First-principles data

amorphous InGaZnO$_4$ generated with a cooling rate of 3 K/ps, O atom (neighbours Ga at 1.86 Å (which has 4 O), In at 2.06 Å (5 O), In at 2.20 Å (5 O)), defect-free, quenched sample 2, rearranged to a lower form, 1 eV broadening, energy scale calibrated to ZnO's measured peak; r2SCAN with half a core hole (remark: not checked against measurements; a learned potential made the glass); O K-edge absorption intensity at the top of peak 1 of 3 (as a cross section) 0.74 Mb; maximum cross-section σ$_{max}$ of O K-edge absorption peak 2 of 3 1.20 Mb; photoabsorption cross-section σ at the 3rd of 3 O K-edge peaks 0.47 Mb